An O atom (bonded to 1 In and 2 Ga; to 2 In and 2 Ga without the defect; 2.42 Å from the defect) at an O vacancy holding two H (charge 0; as two H on metals; the missing O was bonded to 3 In and 1 Ga; nearest metals In at 2.1 Å, Ga at 2.2 Å, In at 2.4 Å, In at 2.4 Å and Ga at 3.7 Å) in In-Ga-Zn oxide (amorphous, 3:2:1 metal atomic ratio) was studied in r²SCAN (remark: not checked against measurements; a learned potential made the glass; with the core hole its sign may differ), where its initial-state O 1s binding-energy shift (relative to its element's mean in the defect-free film) equals 0.18 eV and its initial-state O 1s binding-energy shift (relative to the same atom without the defect) equals -0.15 eV.
A Ga atom (bonded to 1 O at 1.93 Å and 3 N at 1.94 to 1.95 Å; bonded to the added O; 1.6 Å into the Al0.25Ga0.75N from the interface at the N face (000-1) of Al0.25Ga0.75N) at an N dangling bond (backed by three Ga) with O in place of the N (charge 0; 1.2 Å into the Al0.25Ga0.75N from the interface at the N face (000-1) of Al0.25Ga0.75N) in a stack of Al2O3/Al0.25Ga0.75N(0001) interface was studied in HSE (remark: one small model of the interface; the glass has partly ordered), where its intrinsic-atomic-orbital (IAO) charge of Ga (ground state) equals 0.92 e.